Computed values

We ran PBEsol ΔSCF on r²SCAN+rVV10 geometries on a surface F atom (bonded to Al, and to Al of the adsorbate; 0.4 Å above the adsorbate-free surface's top heavy atom) beside intact adsorbed AlMe3 on amorphous Al2O3 surface at a coverage of 7.2 F atoms per nm² (adsorbed at an areal density of 0.90/nm²) (remark: its lab check passed, but had no case like this; one small patch, and a learned potential made the glass; the surface is metastable, as it has a lower form; partly dissociated, with a bond stretched by over 18%; at best metastable, as a reacted form is lower; a bond of the surface opens) and found that its F 1s binding energy (referenced to the vacuum level of the adsorbate-free surface, calibrated to one measured line) is 693.64 eV. We ran RPBE//rev-vdW-DF2 on the reaction BH* → B* + H* on Ir(211) precovered with 14.6 F per nm² (1.09 nm² cell) (remark: not checked against measurements; the layer rearranges into a higher form than its reference, and a lower one may exist; an adsorbed state may be short-lived; the layer has a lower arrangement that the search missed; the products may have a lower form, or attract) and found that its reaction energy relative to isolated adsorbed species, without coadsorbate interactions is 1.21 eV. When a C atom (in a molecule with no bond to the surface; bonded to 2 O and C) of intact adsorbed acetic acid on α-cristobalite SiO2(101) with 4.9 single silanols per nm² (coverage 0.61 per nm²) is calculated with r²SCAN ΔSCF on r²SCAN+rVV10 geometries (remark: its lab check passed, but had no case like this; less sure, as electrons probably drifted into a level that the hole pulls down), the C 1s binding energy (referenced to the vacuum level of the adsorbate-free surface, calibrated to one measured line) is 295.33 eV. When the point defect Al_Hf in monoclinic HfO2 (charge +1, spin 1, about C1 symmetry, nucleus: O with 3 Hf at 2.14 to 2.20 Å, 2.6 Å from the atom with the most spin) is calculated with r²SCAN on HSE06 geometries (remark: a lower, rearranged state exists), the ¹⁷O quadrupole coupling constant is -10.6 MHz and the integrated spin magnetization in the atom's Voronoi volume is 0.669 electrons. We ran r²SCAN on r²SCAN+rVV10 geometries on a surface Ge atom (bonded to 4 Ge; 1.3 Å below the surface's top heavy atom; one of 8 alike) of Ge(100)-(2×1), with one H on each dimer atom and found that its ground-state Bader charge of Ge is -0.01 e and its net Bader charge of the core-ionized germanium atom, core-hole charge included is -0.37 e. We ran ωB97M(2) with measured sublimation enthalpies on the reaction Ru(acac)2(CO)2(g) → Ru(s) + Hacac(g) + 3 CH2CO(g) + CO(g) (Hacac: acetylacetone (enol), acac: acetylacetonate) (remark: the same calculation in ωB97M-V missed its lab check) and found that its reaction enthalpy at 298 K is 5.00 eV. We ran transition-state theory on r²SCAN+rVV10 on the reaction N-H* + HfCl4 → N-HfCl3* + HCl at a full inhibitor layer of acetylacetone (enol) (bound by Hacac + NH2* → C5H7O2* + NH3; 3.4 per nm²) on amorphous Si3N4, surface groups: 4.3 NH2/nm² + 4.3 NH/nm² (supercell area 1.16 nm², p_gas = 10 Pa) (remark: not checked against measurements; an unconfirmed saddle; its edge-sharing tetrahedra may be unusually reactive; one patch of a glass that a learned potential made; the slab has a lower form; with estimated vibrations) and found that its common logarithm of the net per-site reaction rate in s⁻¹ at 150 °C, competition from other reactions ignored is -23.5, its common logarithm of the net per-site reaction rate in s⁻¹ at 250 °C, competition from other reactions ignored is -17.1 and its common logarithm of the net per-site reaction rate in s⁻¹ at 350 °C, competition from other reactions ignored is -14.5. We ran r²SCAN with HSE06 band edges on Re on Ge's site in GeSi3 (P-4m2) (an ordered alloy, with the pure elements as reservoirs) (remark: not checked against measurements) and found that its formation energy ΔE_f with the Fermi level at the center of the bandgap is 2.61 eV and its lowest-formation-energy charge state at midgap is -1 e. We ran r²SCAN on Al on Ga's site next to Si on Ga's site in InGaZnO4 (P2/m) (Ga and Zn ordered in rows, charge +1, atom: O with 1 Si at 1.63 Å and 2 Zn at 2.02 to 2.03 Å, 1.6 Å from the defect) and found that its ground-state Bader charge of O is -1.52 e and its Bader charge difference Δq of O (defective minus pristine crystal) is -0.22 e. When the reaction Ti(N(CH3)2)2(NH3)* → Ti(N(CH3)2)2* + NH3* on N/Ti-terminated TiN(100) is calculated with r²SCAN+rVV10//rev-vdW-DF2 (remark: this method puts whole depositions too far uphill), the reaction energy relative to isolated adsorbed species, without coadsorbate interactions is 0.02 eV. When Nb3Al2N (P4132) (r2SCAN structure) is calculated with PBEsol + Boltzmann transport with a constant mean free path (remark: not checked against measurements), the transverse Lorentz-force magnetoresistance Δρ/ρ (mean over three axes, B × MFP = 100 T nm) is 5.9 %, the transverse Lorentz-force magnetoresistance Δρ/ρ (mean over three axes, B × MFP = 1000 T nm) is 140 %, the longitudinal orbital magnetoresistance Δρ/ρ at Bℓ = 100 T nm, averaged over three axes is 3.0 % and the longitudinal orbital magnetoresistance Δρ/ρ at Bℓ = 1000 T nm, averaged over three axes is 37 %. We ran harmonic transition-state theory on optB88-vdW//rev-vdW-DF2 on the Si3H8* + Cl* -> SiH3SiH2SiH2* + HCl* step on the Si-terminated Mo5Si3(110) slab (remark: the same calculation in rev-vdW-DF2 missed its lab check on barriers; a bond is so stretched that an adsorbate may be little more than its pieces; only an estimate, as no saddle converged; a reactant or product has no intact minimum) and found that its base-10 logarithm of the per-site reverse rate constant in s⁻¹ at 300 °C and unit coverages is 12.3. We ran ωB97M-V/SMD//B3LYP-D4 with no outer waters on the aqueous conversion of [Ga(H2PO4)(OH)(H2O)4]⁺ (octahedral, singlet, ligand bound by 1 phosphoryl O, protonated at phosphoryl O ×2) to [Ga(HPO4)(H2O)4]⁺ (octahedral, singlet, ligand bound by 2 phosphoryl O, protonated at phosphoryl O) (balanced by liquid water; ligand, in any protonation state: phosphate) (remark: not checked against measurements) and found that its standard Gibbs free energy change at 25 °C is 19.3 kJ/mol. When Mo(CH2CHCH2)* + O* → Mo* + CH2CH(CH2)O* on Mo(321) is calculated with rev-vdW-DF2 (remark: this method puts whole depositions too far uphill), the reaction energy relative to isolated adsorbed species, without coadsorbate interactions is 1.62 eV. When a 2-atom In cluster on Si(111), with one H on each top Si atom (lowest form found, unreacted with the surface) is calculated with rev-vdW-DF2 (remark: the same calculation in r2SCAN+rVV10 missed its lab check; rests on an intact structure that is metastable against reacting with the surface), the island binding energy per atom with respect to well-separated adatoms (> 0 if bound) is 0.21 eV, the reaction energy for cluster(N) → cluster(N−1) + isolated adatom, all adsorbed is 0.43 eV and the binding energy per atom relative to free atoms (positive = bound) is 1.00 eV. When SrHg2In2 (I4/mmm) (r2SCAN structure) is calculated with r²SCAN + SOC + Boltzmann transport with a constant relaxation time (remark: the same calculation in r2SCAN missed its lab check on Hall coefficients for a constant mean free path; a component's sign depends on the scattering that is assumed), the initial slope dρ_H/dB of the ordinary Hall resistivity for B ∥ a at 295 K (negative if electron-like) is 0.905 ×10⁻¹⁰ m³/C, the initial slope dρ_H/dB of the ordinary Hall resistivity at 295 K for B ∥ c (negative if electron-like) is -1.55 ×10⁻¹⁰ m³/C and the direction-averaged ordinary low-field Hall coefficient R_H at 295 K (negative for electrons) is 0.085 ×10⁻¹⁰ m³/C. When the Sr–Sb pair (neutral atoms, isolated) (lowest potential curve found, separated-atom asymptote set to zero) is calculated with scalar-relativistic ωB97M-V (remark: not checked against measurements), the E_int at R = 1.3 Å is 78.44 eV, the E_int at R = 1.4 Å is 54.40 eV, the E_int at R = 1.5 Å is 37.76 eV, the E_int at R = 1.6 Å is 26.28 eV, the E_int at R = 1.8 Å is 12.81 eV and the E_int at R = 2 Å is 6.061 eV. When HNEtMe adsorbed on Si0.5Ge0.5(100)-(2×1), with one H on each dimer atom (coverage 0.82 per nm², intact) is calculated with ωB97M-V//r²SCAN+rVV10 (remark: not checked against measurements; one random arrangement of the alloy), the adsorbate binding energy E_b (more negative = stronger binding) is -0.42 eV. When one Sc-for-Si substitution 6.1 Å deep in CoSi2(111) with Si termination is calculated with r²SCAN+rVV10 on rescaled rev-vdW-DF2 geometries (remark: the same calculation in rev-vdW-DF2 missed its lab check on pure metals; the thin clean slab is slightly more stable with its upper planes slid), the Sc-for-Si substitution energy vs. solid scandium and silicon is 0.64 eV. When an O atom (bonded to 2 In and 1 Ga at 1.82 to 2.13 Å) in a-In–Ga–Zn–O with cation ratio In:Ga:Zn = 2:1:1 (quenched sample no. 5, free of defects) is calculated with r²SCAN (remark: such values missed their lab check; a learned potential made the glass), the ¹⁷O QCC (C_Q) is 4.99 MHz and the quadrupolar asymmetry is 0.80. We ran PBE0-D3(BJ) on r²SCAN+rVV10 geometries on the reaction Si-N + NH3 → Si-NH2 + H-N of one molecule with one Si-N bond in hydrogenated amorphous silicon carbon nitride (SiCN:H) with 21 at.% H (model composition Si46N32C26H28) (at one 1.79 Å bond picked for a low transition state and for a low product, with the attacked Si bonded to 1 H and 3 N, and the leaving N to 3 Si at angles of 89° and 120° to the bond) (remark: the same calculation in r2SCAN+rVV10 missed its lab check on reaction energies; the glass is a bond-switching model; this glass's gap and easiest reactions may be those of defects; the molecule falls apart with next to no barrier) and found that its energy change on reaction, starting from the free gas and the gas-free glass (negative when favoured) is -1.21 eV. We ran RPBE on N at the coincidence interface of Rh(111) with N-terminated wurtzite AlN(000-1) (1 solute per 0.75 nm², 4:3 surface unit cell match, twist angle 30°, AlN strain -0.1% and -0.1%) (remark: not checked against measurements; an idealized interface, with no sites tried inside the AlN) and found that its energy change on moving the solute from an interstitial site in bulk Rh to the most stable segregation site is -0.60 eV. When the reaction HCl(g) → Cl(surface) + 1/2 H2(g) on Cl/AlN(10-10) with 8.6 Cl atoms nm⁻² adsorbed on the originally clean surface (0.93 nm² slab cell) is calculated with HSE06//r²SCAN+rVV10 (remark: not checked against measurements; a rebuilt layer, which a real surface needn't reach), the mean energy change of the reaction on going from zero to this coverage is -0.42 eV. We ran optB88-vdW//r²SCAN+rVV10 on benzaldehyde adsorbed on bare Cu(111) surface (in-plane cell area 0.88 nm²) (remark: not checked against measurements) and found that its ΔE_ads for the molecularly adsorbed state (negative = stable) is -0.39 eV. When the reaction MoH2(Cp)* → MoH2* + (Cp)* on Si-terminated hexagonal MoSi2(10-11) is calculated with rev-vdW-DF2 (remark: this method puts whole depositions too far uphill; the surface itself rearranges; an adsorbed atom has sunk below the surface), the reaction energy relative to isolated adsorbed species, without coadsorbate interactions is 2.23 eV. We ran r²SCAN+rVV10 on ZrO2 with the monoclinic P21/c structure and 6.25% cationic substitution by Ge (on a (001) polar-phase template at -2% epitaxial strain, in its own energetically favored orientation, one Zr30Ge2O64 quasirandom configuration) (remark: not checked against measurements) and found that its calculated electronic band gap (counting any defect levels) is 3.90 eV. When RhSb (Pnma) (relaxed using the r2SCAN functional, b the shortest axis and c the longest) is calculated with r²SCAN + Boltzmann transport with a constant mean free path (remark: not checked against measurements), the transverse Lorentz-force magnetoresistance Δρ/ρ (mean over three axes, B × MFP = 100 T nm) is 1.3 %, the transverse Lorentz-force magnetoresistance Δρ/ρ (mean over three axes, B × MFP = 1000 T nm) is 39 %, the longitudinal orbital magnetoresistance Δρ/ρ at Bℓ = 100 T nm, averaged over three axes is 0.58 % and the longitudinal orbital magnetoresistance Δρ/ρ at Bℓ = 1000 T nm, averaged over three axes is 11 %. We ran r²SCAN on an In atom (bonded to 4 O; 3.50 Å from the defect) at interstitial H (charge +1; as a hydroxyl; nearest metals Zn at 2.4 Å, Zn at 2.5 Å, In at 2.8 Å, Ga at 3.0 Å and In at 3.1 Å) in a-In–Ga–Zn–O with cation ratio In:Ga:Zn = 2:1:2 (remark: such values missed their lab check, which had only other elements; a learned potential made the glass) and found that its ¹¹⁵In NQCC (C_Q) is -179 MHz and its quadrupolar asymmetry is 0.47. We ran r²SCAN on GaAs (F-43m) with 6.25% of the Ga atoms replaced by Zn (1.4×10²¹ cm⁻³) (periodic dopants in charge state q = 0, undoped lattice parameters from r2SCAN, w/o SOC) (remark: the same calculation in HSE06 missed its lab check) and found that its optical bandgap increase with E_F lowered rigidly in the undoped host bands to give the same hole count is 0.641 eV, its hole optical mass from rigid-band filling of the pure host to the same carrier concentration is 0.435 mₑ and its bare plasma energy for the same number of holes in the rigid bands of the undoped host is 2.09 eV. We ran r²SCAN on A15 Nb3Al (crystal structure from r2SCAN) (remark: the lattice has imaginary phonons at 295 K in one or more functionals) and found that its average Fermi velocity is 3.01 ×10⁵ m/s. We ran HSE06 on r²SCAN geometries on an O atom (bonded to 3 Ga; to 3 Ga and 1 Zn without the defect; 3.04 Å from the defect) at an O vacancy holding one H (charge +1; as H on metal; the missing O was bonded to 1 In and 2 Ga; nearest metals Ga at 1.9 Å, In at 2.5 Å, Ga at 2.9 Å, Ga at 2.9 Å and Ga at 3.3 Å) in amorphous In-Ga-Zn oxide (In:Ga:Zn = 1:4:1) (remark: such values missed their lab check; a learned potential made the glass) and found that its ¹⁷O QCC (C_Q) is 4.98 MHz. When the reaction Al(C2H5)3I* → Al(C2H5)3* + I* on Al-terminated γ-TiAl(110) is calculated with harmonic transition-state theory on RPBE//rev-vdW-DF2 (remark: only an estimate, as no saddle converged; further bonds break past the saddle), the log10 of the forward rate coefficient in s⁻¹ at 200 °C is 8.0, the log10 of the forward rate coefficient in s⁻¹ at 300 °C is 8.8, the log10 of the forward rate coefficient in s⁻¹ at 400 °C is 9.4 and the base-10 logarithm of the per-site reverse rate constant in s⁻¹ at 300 °C and unit coverages is 11.0.